Simulation summary

Compound & Symmetry & Method & Electronic permittivity by r2SCAN \\
\hline
Cs2MnAl(CN)6 & Fm-3m & r2SCAN meta-GGA & 3.56 \\